hexagonal C2SiSnTi4 (P-6m2), +1% uniaxial strain along [11-20], other dimensions held by vdW-DF-cx => computed band gap 0.00 eV